Simulation summary

tetragonal MgCuN (P42/mmc) | HSE06 | computed smallest direct gap: 0.770 eV